First-principles data

We ran DFT (PBEsol) on FePt<sub>3</sub>Pd<sub>12</sub> (P4/mmm) (fixed FePt<sub>3</sub>Ni<sub>12</sub> cell) (remark: doubtful) and found that its magnetic moment is 0.3 μB/atom.

Experimentally, ScTe (P63/mmc) has a = 4.122, c = 6.735 Å (NiAs type) and a density of 5.65 g/cm³ (hexagonal, 298 K). We ran DFT (PBEsol) on NiAs-type scandium monotelluride (P6<sub>3</sub>/mmc) and found that its lattice constant a is 4.035 Å, its lattice constant c is 6.934 Å, its density is 5.860 g/cm³ and its mean distance to the nearest neighbour is 2.904 Å.

When CdHg<sub>3</sub>STe<sub>3</sub> (Amm2) (fixed MgHg<sub>3</sub>STe<sub>3</sub> cell) is calculated with DFT (PBEsol), the shear modulus (Hill average) is 13.00 GPa, the Young's modulus (Hill average) is 35.65 GPa, the Poisson's ratio (Hill average) is 0.371, the longitudinal speed of sound in a polycrystal is 2.940 km/s, the transverse speed of sound in a polycrystal is 1.330 km/s and the elastic Debye temperature is 140.8 K.

When Ge<sub>4</sub>Si<sub>5</sub>C<sub>3</sub> (P3m1) ((0001)-plane biaxial strain: +0.8%) is calculated with MACE-MPA-0 (machine-learned potential), the volume is 16 Å³/atom.

When TlGaF<sub>6</sub> (R-3) ((0001)-plane biaxial strain: +3%) is calculated with r2SCAN meta-GGA, the calculated band gap is 3.5 eV.

When FeCoAl (I4mm) is calculated with r2SCAN meta-GGA, the magnetic moment is 1.4 μB/atom.

When Xe (P63/mmc) (at 1.5 GPa) is calculated with rVV10, the lowest optical phonon at the zone centre (negative if imaginary) is 34.47 cm⁻¹.

When Ga<sub>4</sub>AlBAs<sub>4</sub>Sb<sub>2</sub> (Cm) is calculated with HSE06 hybrid DFT, the electron effective mass is 0.09 m_e.

When AgInPb<sub>5</sub> (P4/mmm) is calculated with PET-MAD-S 1.6 (machine-learned potential), the elastic constant C44 is 10.17 GPa, the Poisson's ratio (Hill average) is 0.401, the longitudinal speed of sound in a polycrystal is 2.350 km/s, the transverse speed of sound in a polycrystal is 0.955 km/s and the elastic Debye temperature is 103.2 K.

We ran DFT-LDA on In2SnF4 (I4/mmm) and found that its formation energy is -2.0 eV/atom.

We ran MACE-MPA-0 (machine-learned potential) on Sc<sub>6</sub>CN<sub>2</sub> (C2/m) and found that its bulk modulus is 93 GPa.

We ran r2SCAN meta-GGA on Ti<sub>2</sub>PtNiSi<sub>2</sub> (R3m) (ε_[11-20] = +1.2%, uniaxial) and found that its calculated band gap is 1.0 eV.

When 1T-vanadium disulfide is calculated with PBEsol+DMFT, the largest lasting moment of a d shell in the paramagnet is 0.358 μB, the largest instantaneous moment of a d shell is 1.820 μB and the mass enhancement of the quasiparticles is 1.367.

We ran MACE-MPA-0 (machine-learned potential) on Fe<sub>4</sub>Pd<sub>4</sub>Ni (I4/mmm) and found that its shear modulus (Hill average) is 61.64 GPa, its Young's modulus (Hill average) is 163.9 GPa, its elastic constant C11 is 260.8 GPa, its elastic constant C12 is 92.60 GPa, its elastic constant C13 is 141.8 GPa and its elastic constant C33 is 179.3 GPa.

When Bi2Sn3Sb6 (R3m) (at 0.5 GPa) is calculated with DFT-LDA, the density of states within about 0.4 eV of the Fermi level is 0.386 states/eV per atom.

When Ge<sub>2</sub>SSe (Pmn2<sub>1</sub>) (under biaxial strain of +1.6% in the (010) plane, other dimensions fixed) is calculated with rev-vdW-DF2, the hole mass (harmonic mean over directions) is 0.385 m_e, the energy relative to the unstrained cell is 3.101 meV/atom and the mean in-plane stress, positive in tension is 1.480 GPa.

When SbSe (Imm2) ((010)-plane biaxial strain: -4.5%) is calculated with r²SCAN+D3(BJ), the density of states within about 0.2 eV of the Fermi level is 0.093 states/eV per atom, the energy relative to the unstrained cell is 52.75 meV/atom and the mean in-plane stress, positive in tension is -7.348 GPa.

When Sn<sub>6</sub>S<sub>2</sub>SeTe<sub>3</sub> (Pmmm) is calculated with PET-OMAD-S (machine-learned potential), the formation energy is -0.3 eV/atom.

When rhombohedral BaBiO3 (R-3) is calculated with DFT (PBEsol), the formation energy is -1.9 eV/atom.

When Pd3Ga (P63/mmc) (on the lattice of Pd3Al) is calculated with OFR2, the density of states within about 0.2 eV of the Fermi level is 0.867 states/eV per atom.

We ran r2SCAN meta-GGA on V<sub>4</sub>TaIr<sub>5</sub> (P4/mmm) and found that its formation energy is -0.6 eV/atom.

We ran DFT (PBEsol) on Cu<sub>3</sub>SbTe<sub>4</sub> (I-42m) ((001)-plane biaxial strain: +1%) and found that its volume is 27 Å³/atom.

We ran PET-OMat-S (machine-learned potential) on Fe<sub>3</sub>CoPt<sub>2</sub> (P2/m) (under biaxial strain of -3.6% in the (010) plane, other dimensions fixed) and found that its energy relative to the unstrained cell is 28.20 meV/atom and its mean in-plane stress, positive in tension is -9.781 GPa.

We ran DFT (PBEsol) on ZrIrCo (Imma) ((010)-plane biaxial strain: -1%) and found that its density of states within about 0.2 eV of the Fermi level is 1.114 states/eV per atom, its energy relative to the unstrained cell is 4.404 meV/atom and its mean in-plane stress, positive in tension is -4.745 GPa.

We ran r2SCAN meta-GGA on HfMn2As2 (I4/mmm) (-1% biaxial strain in the (110) plane) and found that its volume is 15 Å³/atom.

We ran r2SCAN meta-GGA on Au2Co2TeO6 (C2/m) (+3% biaxial strain in the (010) plane) (remark: doubtful) and found that its energy relative to the unstrained cell is 16.36 meV/atom.

When C12H4I4O2S4 (P-1) (at 4.5 GPa) is calculated with BEEF-vdW, the calculated band gap is 0.0 eV.

We ran r²SCAN+rVV10 on Ga<sub>2</sub>B<sub>2</sub>N<sub>3</sub>P (R3m) and found that its lattice constant a is 2.737 Å, its lattice constant c is 37.91 Å, its density is 4.739 g/cm³ and its mean distance to the nearest neighbour is 1.739 Å.

We ran DFT (PBEsol) on Ca<sub>2</sub>MgTl<sub>4</sub>Al<sub>2</sub> (P-1) (P-1-type order, 33% pairs of dissimilar atoms) and found that its formation energy is -0.2 eV/atom.

We ran SOGGA on In<sub>5</sub>AlP<sub>5</sub>Sb (Pmm2) and found that its volume is 26 Å³/atom.

We ran r²SCAN+rVV10 on C3H5NTe2 (P-1) (remark: doubtful) and found that its hole mass (harmonic mean over directions) is 2.188 m_e.

We ran r2SCAN meta-GGA on Zr<sub>3</sub>TaMn<sub>8</sub> (R3m) (spin-polarized, FM) and found that its density of states within about 0.4 eV of the Fermi level is 0.916 states/eV per atom, its spin polarisation near the Fermi level is 29.86 % and its largest spin moment on one atom is 1.913 μB.